Calculated properties

Within HSE06 ΔSCF on r2SCAN geometries, a Zn antisite on the In site (ZnIn) in indium gallium zinc oxide (#10) (Ga and Zn ordered in rows, charge -1, on the In site with 6 O at 2.15 to 2.21 Å, atom: Zn with 6 O at 2.09 to 2.22 Å, part of the defect) (remark: such values missed their lab check, which had only other elements) is found to have a Zn 2p XPS chemical shift relative to the defect-free host of -0.35 eV.
Au incorporated on the Si sublattice (AuSi) in alpha-quartz silicon(IV) oxide (total magnetic moment 0 μB for q = -1 and 1 μB for q = -2) was studied in DFT-HSE06 (remark: a lower electronic state was found; such energies were too low in their lab check), where its vertical photoionisation energy for electron release from charge state -2 equals 3.87 eV and its vertical transition energy for radiative hole capture, initial charge state -2 equals 3.95 eV.
Within r2SCAN+rVV10, a Pt atom (in C9H15Pt; bonded to 8 C) of the adsorbed product of the step Pt(MeCp)Me3 → C9H15Pt* + H* (Pt(MeCp)Me3 dissociates at a C-H bond of the ring's methyl) on bare Ir(111) surface (coverage = 0.98/nm2) (remark: the product may have lower forms) is found to have a Pt-C bond length (min) of 2.04 Å, a maximum bond distance r<sub>max</sub>(Pt–C) of 2.50 Å and a vertical position with respect to the top non-H surface atom prior to adsorption of 4.5 Å.
The etch step *MoO2 + *F → MoO2F(g) (the Mo is an adatom, and takes F from the terrace) on Mo(110) with 3.6 F per nm² on its terrace (1.12 nm² cell) was studied in r2SCAN+rVV10, where its Mo-F separation at the saddle point (bond formed in the reaction) equals 2.56 Å, its Mo–F separation at the saddle point (shortest of 3 bonds broken in the reaction) equals 2.14 Å, its length of the longest of 3 scissile Mo-F bonds in the transition-state geometry equals 3.97 Å and its ω<sub>imag</sub> at the TS, lower bound on its absolute value equals 91 cm-1.
Within DFT-PBEsol, the band of the torsion of OH bonded to Hf (mixed with the Hf-O stretch of OH bonded to Hf; one mode per cell) at the reacting site before the step O-H* + SiMe2(NMe2)2 → O-SiMe2(NMe2)* + HNMe2 on hydroxylated m-HfO<sub>2</sub>(-111) with 2.3 terminal and 2.3 bridging OH groups per nm² (slab model with a cell area of 1.3 nm²) (remark: such values missed their lab check in r2SCAN+rVV10) is found to have a vibrational frequency in the harmonic approximation of 537 cm-1.
Within RPBE//rev-vdW-DF2, the reaction Ru(CO)3* → Ru(CO)2* + CO* on Ru(10-11) (remark: this method puts whole depositions too far uphill; a ligand is bound by another atom than usual) is found to have a reaction energy with each species adsorbed separately of -0.59 eV.
the ligand exchange reaction [Ga(H<sub>2</sub>O)<sub>6</sub>]³⁺ + NO<sub>3</sub>⁻ → [Ga(NO<sub>3</sub>)(H<sub>2</sub>O)<sub>5</sub>]²⁺ + H<sub>2</sub>O in water (ligand, in any protonation state: nitrate) was studied in r2SCAN-D4/SMD//B3LYP-D4 with 12 explicit outer waters (remark: the same calculation in ωB97M-V/SMD missed its lab check; the method's mean absolute error on like measurements is 1.9 log units), where its log K for binding at 25 °C equals 0.2.
Within RPBE//r2SCAN+rVV10, the ligand transfer F* + CCl4 → Cl* + CFCl3, which hands Cl to a top Al atom (originally bonded to 3 O and 3 F) on surface-fluorinated α-Al<sub>2</sub>O<sub>3</sub>(0001), 15.3 F nm⁻² (in-plane supercell area: 1.37 nm2) (remark: not checked against measurements; a surface atom is also pulled from its site; the product has a lower form) is found to have a reaction energy from the separated reactants to the separated products of 1.74 eV and a product desorption energy of -0.27 eV.